First-principles data

When Hf2Al2C (R-3m) is calculated with r2SCAN, the volume is 17.7 Å^3/atom.

When intermetallic NbCuNi (Pma2) is calculated with PBEsol, the volume is 12.9 Å^3/atom.

We ran r2SCAN+D3(BJ) on Hf3ZrSe8 (R-3m) and found that its optical absorption threshold at 10 per micron is 1.830 eV, its optical reflectance for 589 nm light is 45.42 %, its real part of the complex refractive index at 589 nm is 4.677, its absorption index k at 589 nm is 1.430, its real part of the complex refractive index at 193 nm is 2.127 and its absorption index k at 193 nm is 1.751.

When Hg2STe (R3m) is calculated with Stillinger-Weber (force field), the lowest zone-center optical phonon frequency (negative if imaginary) is 45.12 cm⁻¹.

We ran ωB97X on the magnesium cadmium mercury selenide Mg3Cd2HgSe6 (P3m1) (at 2 GPa) and found that its computed E_gap is 5.97 eV.

When the sodium bismuth tungsten sulfide NaBiW2S8 (C2/m) is calculated with HSE06, the computed minimum direct energy gap is 1.149 eV.

We ran r2SCAN on intermetallic Mn2Sn (P-62m) (cell parameters taken from Mn2Ge) and found that its magnetic moment is 1.96 μB per atom. When unstrained Mn2Sn (P63/mmc) is measured, the saturation moment per atom is 0.9 μB.

We ran HSE06 on the yttrium gallium antimonide YGa2Sb (P4/mmm) (remark: doubtful) and found that its mean carrier speed at the Fermi energy is 8.224 10⁵ m/s.

We ran r2SCAN on CaMgTi4O10 (Amm2) and found that its density is 3.106 g/cc, its mean distance to the closest neighbouring atom is 1.839 Å, its unit-cell edge length a is 11.43 Å, its length of lattice vector b is 3.729 Å, its c-axis length is 10.43 Å and its d_avg (Ti site to first-shell neighbours) is 1.672 Å.

When intermetallic VSn2 (I4/mcm) is calculated with r2SCAN, the density is 7.933 g/cc, the mean distance to the closest neighbouring atom is 2.782 Å, the unit-cell edge length a is 6.766 Å, the c-axis length is 5.274 Å and the smallest separation between any tin atom and another atom is 2.854 Å.

We ran vdW-DF-cx on intermetallic MgAu8 (I4/mmm) (remark: doubtful: it includes the strain energy of another functional's geometry) and found that its E_f is -0.19 eV per atom.

When the strontium cadmium antimonide Sr2CdSb2 (Cmc21) is calculated with PBEsol, the B_0 is 34 GPa.

We ran r2SCAN+rVV10 on nickel (Fm-3m) and found that its near-Fermi-level density of states (DOS, window half-width ≈ 0.2 eV) is 1.304 states/eV per atom, its mean carrier speed at the Fermi energy is 3.384 10⁵ m/s, its spin polarisation in the vicinity of the Fermi level is -78.06 %, its polycrystalline shear modulus in the Voigt-Reuss-Hill approximation is 109.0 GPa, its Young's modulus E in the Hill approximation is 281.3 GPa and its elastic stiffness coefficient c11 is 315.2 GPa. As measured, it has a shear modulus of 80 GPa, a Young's modulus of 207 GPa (bulk) and a C11 of 250 GPa (single crystal, 298 K, demagnetised).

We ran PET-MAD-S 1.6 (machine-learned potential) on the strontium lead telluride Sr5PbTe6 (P-31m) and found that its volume is 37.4 Å^3/atom.

We ran HSE06 on Zr3TiSb4 (P-6m2) (P-6m2 order with 50% unlike pairs) and found that its computed E_gap is 0.00 eV.

When Cu3SbTe4 (P-43m) is calculated with PBEsol, the optical reflectance for 589 nm light is 41.17 %, the real part of the complex refractive index at 589 nm is 2.868, the absorption index k at 589 nm is 2.131, the real part of the complex refractive index at 193 nm is 1.480 and the absorption index k at 193 nm is 1.857.

We ran SevenNet-0 (machine-learned potential) on the iridium aluminum fluoride IrAlF6 (R-3) and found that its E_f is -2.34 eV per atom.

We ran PBEsol on Sr6SbP5 (P31m) and found that its computed minimum direct energy gap is 0.955 eV.

We ran PBEsol on the barium titanium vanadium oxide BaTiV2O8 (P-3m1) and found that its volume is 15.3 Å^3/atom.

When the chromium vanadium molybdenum nitride CrVMoN3 (P3m1) is calculated with SevenNet-0 (machine-learned potential) (remark: without LO-TO splitting), the highest Γ-point phonon frequency is 834 cm⁻¹.

We ran LDA on Fe2Si (P-3m1) (-1.6% uniaxial strain along [0001]) and found that its volume is 10.0 Å^3/atom.

When Ba4Ta2O9 (P63/m) (+1.2% uniaxial strain along [1-100]) is calculated with r2SCAN, the average strain perpendicular to the loading direction is -0.444 %.

When the barium calcium sulfide Ba2CaS3 (P-3m1) is calculated with PBEsol, the volume is 28.4 Å^3/atom.

When the niobium selenide Nb2Se (P4/nmm) (biaxial ε_∥ = -1%, (001) plane) is calculated with rVV10, the near-Fermi-level density of states (DOS, window half-width ≈ 0.2 eV) is 0.742 states/eV per atom, the E(ε) − E(0) is 3.931 meV/atom and the ⟨σ_∥⟩ (tension positive) is -2.993 GPa.

When intermetallic Pb3Bi4 (P-43m) (at 2 GPa) is calculated with PBEsol, the near-Fermi-level density of states (DOS, window half-width ≈ 0.2 eV) is 0.485 states/eV per atom.

We ran rVV10 on AuBF5 (P4/n) and found that its lowest zone-center optical phonon frequency (negative if imaginary) is 28.30 cm⁻¹.

We ran MS-PBEl on the zirconium titanium carbide ZrTi5C4 (P3m1) (remark: doubtful: it includes the strain energy of another functional's geometry) and found that its E_f is -0.72 eV per atom.

We ran rev-vdW-DF2 on the zirconium titanium telluride Zr3TiTe8 (C2/m) and found that its unit-cell edge length a is 27.30 Å, its length of lattice vector b is 3.889 Å, its c-axis length is 6.751 Å, its density is 6.417 g/cc, its mean distance to the closest neighbouring atom is 2.856 Å and its β (conventional cell) is 104.2 deg.

When intermetallic Ti3Co5 (P4/mmm) is calculated with EAM (force field), the polycrystalline shear modulus in the Voigt-Reuss-Hill approximation is 36.45 GPa, the Young's modulus E in the Hill approximation is 100.8 GPa, the elastic stiffness coefficient c11 is 148.3 GPa, the elastic stiffness coefficient c12 is 141.3 GPa, the elastic stiffness coefficient c13 is 136.4 GPa and the elastic stiffness coefficient c33 is 164.6 GPa.

When FeGe6Se3Te4 (R3m) is calculated with rev-vdW-DF2, the volume is 24.1 Å^3/atom.

When C3H5NS2 (P-1) (at 1.5 GPa) is calculated with PBE0, the computed minimum direct energy gap is 4.513 eV.

We ran r2SCAN on InBiSi2O7 (C2) and found that its effective mass of electrons is 1.15 m₀.